First-principles data

[PBEsol] vacant Si site on the Si-terminated (011) facet of PdSi (structure type MnP), ideal cut, lowest-energy termination (remark: the same calculation in r2SCAN missed its lab check on pure metals' adatoms; this ideal face wouldn't be stable in equilibrium): barrier height for migration crosswise to [100] = 1.37 eV, E_a of diffusion ⊥ [100], formation energy included, stoichiometric crystal at 300 °C = 1.67 eV
[RPBE on r²SCAN geometries] TiAlN2 (I41/amd, #141), vacancy-mediated silver diffusion on the nitrogen sublattice, an ordered alloy (remark: not checked against measurements; activation energies built on it missed their lab check): migration energy in the (001) plane = 3.18 eV, upper bound on the migration barrier for three-dimensional diffusion = 3.53 eV, maximum saddle-point energy of the dopant-moving jumps, with the lowest dopant–vacancy pair as zero = 1.59 eV
[HSE06] β-gallium(III) oxide, palladium diffusing interstitially, path: the lowest for long-range travel along one line, charge +2 (remark: not checked against measurements): E_mig = 1.07 eV
[r2SCAN] Al adatom on Al-terminated L12 Al3Sc(110), ideal cut, lowest-energy termination (remark: this method missed its lab check on pure metals' adatoms): migration barrier along [001] = 1.07 eV, sum of formation and migration energies for diffusion along [001], stoichiometric composition at 300 °C = 1.28 eV, barrier height for migration crosswise to [001] = 0.78 eV, E_a of diffusion ⊥ [001], formation energy included, stoichiometric crystal at 300 °C = 0.99 eV
[optB86b-vdW on r²SCAN geometries] zirconium (Zr) (P63/mmc, #194), aluminum diffusion by exchange with a vacancy, on Zr's site, paired with a vacancy of Zr (remark: not checked against measurements): migration energy in the (001) plane = 1.01 eV, upper bound on the migration barrier for three-dimensional diffusion = 1.07 eV, maximum saddle-point energy of the dopant-moving jumps, with the lowest dopant–vacancy pair as zero = 1.01 eV, solute–vacancy binding energy (positive = attractive) = -0.01 eV
[PBEsol] diffusion of the Al vacancy along the coincidence interface of NiAl(110) with Si-terminated 3C-SiC(111), matched at 10:14 surface cells, rotated by 10.9°, SiC strained by 1.4% and -0.6% (remark: the same calculation in r2SCAN missed its lab check; an idealized interface): migration barrier along [001] = 1.87 eV, migration barrier along [1-10] = 1.65 eV, minimum migration barrier over directions, relative to the bulk value = -0.26 eV, migration barrier in the easiest direction minus the bulk's, plus the segregation energy = -0.68 eV
[HSE06] cubic scandia (Ia-3, #206), lithium diffusing interstitially, path: the lowest for long-range travel, charge +1 (remark: not checked against measurements): E_mig = 0.56 eV
[PBEsol] bixbyite yttria, gallium diffusing interstitially, path: the lowest for long-range travel, charge +1 (remark: not checked against measurements): E_mig = 0.46 eV
[r2SCAN] hafnium (Hf) (P63/mmc, #194), copper diffusing interstitially (remark: not checked against measurements; a lower path may be missing; activation energies built on it missed their lab check): migration energy along [001] = 0.45 eV, upper bound on the migration barrier for three-dimensional diffusion = 0.49 eV
[RPBE] migration of the aluminum self-interstitial along the Σ3 (112) symmetric grain boundary ([1-10] tilt axis) in CsCl-type NiAl (remark: not checked against measurements): migration barrier along [1-10] = 0.83 eV
[r2SCAN] RuAl (Pm-3m), Ge migration by the vacancy mechanism, on Al's site, paired with a vacancy of Al (remark: not checked against measurements; a structure wasn't relaxed in its final electronic state; an upper bound; activation energies built on it missed their lab check): migration energy for three-dimensional diffusion = 3.35 eV, maximum saddle-point energy of the dopant-moving jumps, with the lowest dopant–vacancy pair as zero = 2.86 eV
[PBEsol] Ru self-adatom on hcp Ru(10-10), in a larger cell of 165 sites, ideal cut, lowest-energy termination (remark: the same calculation in r2SCAN missed its lab check): migration barrier along [010] = 0.55 eV, barrier height for migration crosswise to [010] = 1.27 eV